Calculated properties

| Crystal | Space group | Functional | Minimum first-shell coordination distance d_min of Ta [Å] | Largest Ta–ligand distance in the first coordination shell [Å] |
|---|---|---|---|---|
| Ta3Nb2C5 | C2/m | DFT-PBEsol | 2.209 | 2.225 |